Calculated properties

BaTeBr6 in C2/m, monoclinic was studied in AM05, where its hole mass (harmonic mean over directions) equals 0.298 m_e.
Within LDA, Ne in Fm-3m (remark: doubtful) is found to have a hole mass (harmonic mean over directions) of 5.558 m_e.
Zn3AsCl2Br in Pm, monoclinic was studied in PBEsol, where its hole mass (harmonic mean over directions) equals 0.278 m_e.
Within PBEsol, Rb2Na3Br5 in C2/m, monoclinic (uniaxially strained by +1% along [001]) is found to have a hole mass (harmonic mean over directions) of 1.257 m_e, an energy relative to the unstrained cell of 0.154 meV/atom and a uniaxial stress, positive in tension of 0.203 GPa.
RbLaS2 in R-3m was studied in r²SCAN, where its hole mass (harmonic mean over directions) equals 0.832 m_e, its shear modulus (Hill average) equals 23.46 GPa, its Young's modulus (Hill average) equals 58.93 GPa, its elastic constant C11 equals 80.61 GPa and its elastic constant C12 equals 24.98 GPa.
Within HSE06, NaBaHgBi in F-43m, cubic ((111) in-plane biaxial strain of +1.5%, no out-of-plane cell relaxation) (remark: doubtful) is found to have a hole mass (harmonic mean over directions) of 1.026 m_e.
Within PBEsol, Al6AsP5 in Cm (+2% uniaxial strain along [001]) is found to have a hole mass (harmonic mean over directions) of 0.328 m_e, an energy relative to the unstrained cell of 3.043 meV/atom and a uniaxial stress, positive in tension of 2.390 GPa.
YTiTaO6 in P42nm, tetragonal was studied in SOGGA, where its hole mass (harmonic mean over directions) equals 2.557 m_e.
Within r2SCAN+rVV10, Mo2O2ICl7 in P1 (+1.5% biaxial strain in the (100) plane) (remark: doubtful) is found to have a hole mass (harmonic mean over directions) of 3.649 m_e.
Li6AsSb in P-6m2, hexagonal was studied in BEEF-vdW, where its hole mass (harmonic mean over directions) equals 0.421 m_e.
Within PBEsol, K2Li4UO6 in P-3m1, trigonal (remark: doubtful) is found to have a hole mass (harmonic mean over directions) of 2.199 m_e.
Within r²SCAN, Ga2Al2NP3 in Cm, monoclinic (biaxially strained by +1% in the (100) plane) is found to have a hole mass (harmonic mean over directions) of 0.286 m_e, an energy relative to the unstrained cell of 2.627 meV/atom and a mean in-plane stress, positive in tension of 2.365 GPa.